Computed values

[HSE12s] monoclinic Co3Au3Sn2 (space group Pm, monoclinic), uniaxial [010] strain of -2%: electronic DOS in a window of about ±0.4 eV centered on the Fermi energy = 0.249 states/eV per atom, max. atomic spin moment ms = 2.005 Bohr magnetons
[BLYP] Fe3Ni (space group Immm): electronic DOS in a window of about ±0.2 eV centered on the Fermi energy = 0.981 states/eV per atom, average band velocity magnitude at EF = 2.744 10⁵ m/s, electron spin polarization in an energy window around EF = -54.66 %, max. atomic spin moment ms = 2.588 Bohr magnetons
[r²SCAN] hexagonal CaMnPH (space group P6_3mc, hexagonal) (remark: not the ground state; doubtful: it relaxed to a cell whose proportions differ from the given one's by over 8%): E_f = -0.78 eV/atom
[EAM (force field)] orthorhombic Ta3Co5 (space group Cmmm, orthorhombic) (remark: doubtful: it relaxed to a cell whose proportions differ from the given one's by over 8%): bulk modulus B = 208 GPa
[r²SCAN] Rh4CuAl3 (space group Pmmm): a = 2.971 Å, b = 4.194 Å, c-axis lattice parameter = 8.389 Å, D_calc = 8.834 g/cm^3, average nearest-neighbour interatomic distance = 2.542 Å, d_min(Rh–first shell) = 2.531 Å
[BEEF-vdW] monoclinic CdZrSi2O7 (space group C2, monoclinic), uniaxial [100] strain of -3% (remark: doubtful): hole effective mass (harmonic mean over directions) = 2.140 mₑ
[BLYP] monoclinic PtIrGeSi (space group Pm, monoclinic): volume = 16.8 A^3/atom
[vdW-DF2] orthorhombic TiNbMoCu (space group Pmmm, orthorhombic), +0.5% (001) biaxial strain: volume = 16.8 A^3/atom